Q: What does PBEsol give for Si3Se4 [Pbam] (remark: doubtful: it relaxed to a cell whose proportions differ from the given one's by over 8%)?
A: The volume per atom is 20.5 Å³ per atom.

Q: What does r²SCAN give for orthorhombic ordered Hf0.75Zr0.25N [No. 65]?
A: The total EPC strength λ is 0.914 and the mean free path of electrons at room temperature is 4.201 nm.

Q: What does LDA give for K2Sn2PSb [P3m1]?
A: The volume per atom is 30.8 Å³ per atom.

Task: estimate the r²SCAN+D3(BJ)-ATM result for 2H-CuAlO2 [P63/mmc] (-1.2% biaxial strain in the (11-20) plane).
Answer: calculated band gap 2.42 eV

Q: What does r²SCAN give for rhombohedral potassium lithium strontium phosphide (K2Li2SrP2) [No. 166]?
A: The ΔE_f is -0.73 eV/atom.

Task: estimate the vdW-DF result for cubic BaAg5 intermetallic [No. 216].
Answer: DOS near E_F (about ±0.2 eV) 0.656 states/eV per atom

Task: estimate the r²SCAN result for tetragonal ordered K0.5Cs0.5LiS [No. 99].
Answer: electron effective mass m* 0.40 m_0

Task: estimate the MS2 result for tetragonal ordered Cd0.25Hg0.25Zn0.5S [No. 111] (remark: doubtful: it includes the strain energy of another functional's geometry).
Answer: ΔE_f -0.56 eV/atom

Q: What does PET-OMAD-S (machine-learned potential) give for orthorhombic AlIn2BAs4 [No. 38] (pressure: 2 GPa)?
A: The lowest optical-branch frequency at the BZ center (negative for an imaginary mode) is 37.64 cm^-1.

Q: What does r²SCAN+D3(BJ) give for CuSiO3 [Pmma] (-1.5% uniaxial strain along [010]) (remark: not the ground state)?
A: The maximum site-projected spin moment is 0.721 μB, the strain-induced change in total energy is 2.924 meV atom⁻¹ and the σ_uniaxial (tensile > 0) is -5.559 GPa.

Task: estimate the r²SCAN result for TeO3 [R-3c] (+2% uniaxial strain along [0001]).
Answer: static dielectric constant 12.9

Task: estimate the PBEsol result for hexagonal ruthenium germanide (Ru2Ge) [No. 189].
Answer: lowest optical-branch frequency at the BZ center (negative for an imaginary mode) 61.69 cm^-1